First-principles data

We ran r2SCAN on Mn2SnSe4 in Cmmm (remark: doubtful: the gap is so narrow that the bands may be crossed or inverted) and found that its theoretical bandgap energy is 0.10 eV.
We ran HSE06 on InGa5As3Sb3 in P3m1 and found that its theoretical bandgap energy is 0.22 eV.
When silicon(IV) sulfide in P6322 is calculated with HSE06, the theoretical bandgap energy is 2.48 eV.
We ran LDA on ordered Sc0.5Ga0.125Al0.375N in R3m (remark: doubtful: the gap is so narrow that the bands may be crossed or inverted) and found that its theoretical bandgap energy is 0.14 eV.
When Ga2ZnSnN4 in Pm is calculated with HSEsol, the theoretical bandgap energy is 1.45 eV.
When Ag2HgSnS3Te in Cm is calculated with HSE06, the theoretical bandgap energy is 0.67 eV.
We ran optB86b-vdW+U on Fr5CuO2Te in P4/mmm and found that its theoretical bandgap energy is 0.40 eV.
We ran HISS on L12 AuPd3 and found that its theoretical bandgap energy is 0.00 eV.